Na₂AlBO₄ (space group I4̄)
functional: DFT-r2SCAN
volume: 10 Å³ per atom